bare TiN(100), reaction [C5H4N]* + Ru(chd)(CO)3 → [C5H4N]Ru(chd)(CO)2* + CO (Ru(chd)(CO)3 = tricarbonyl(1,3-cyclohexadiene)ruthenium) at a full inhibitor layer of pyridine (bound by pyridine → C5H4N* + ½ H2; 4.5 per nm²), 1.78 nm² cell, gas at 10 Pa by transition-state theory on r2SCAN+rVV10 (remark: not checked against measurements; from a constrained structure, not a true saddle; its electronic state is in doubt; with estimated vibrations) → log10 of the forward prefactor in s⁻¹ at 250 °C, with the adsorbed state as the initial state 11.3, log k (base 10, k in s⁻¹) for the surface reaction from the adsorbed state at 250 °C -50.8
amorphous SiO2 surface bearing 4.1 OH groups per nm², reaction O-H* + Si(OH)(OtBu)3 → O-Si(OH)(OtBu)2* + tBuOH (Si(OH)(OtBu)3 = tris(tert-butoxy)(hydroxy)silane), 1.45 nm² slab cell, gas phase at 10 Pa by transition-state theory on r2SCAN+rVV10 (remark: this method missed its lab check on sticking probabilities; one patch of a glass that a learned potential made; the slab has a lower form; with estimated vibrations) → log10 of the forward prefactor in s⁻¹ at 250 °C, with the adsorbed state as the initial state 11.3, log k (base 10, k in s⁻¹) for the surface reaction from the adsorbed state at 250 °C -1.7
clean (0001) surface of ruthenium, reaction [C4H7O]* + Hf(OtBu)4 → OtBu* + [C4H7O]Hf(OtBu)3* (Hf(OtBu)4 = tetrakis(tert-butoxo)hafnium) at a full inhibitor layer of butanal (bound by butanal → C4H7O* + ½ H2; 3.8 per nm²), 1.57 nm² slab cell, gas phase at 10 Pa by transition-state theory on r2SCAN+rVV10 (remark: not checked against measurements; from a constrained structure, not a true saddle; with estimated vibrations) → log10 of the forward prefactor in s⁻¹ at 250 °C, with the adsorbed state as the initial state 11.8, log k (base 10, k in s⁻¹) for the surface reaction from the adsorbed state at 250 °C -22.3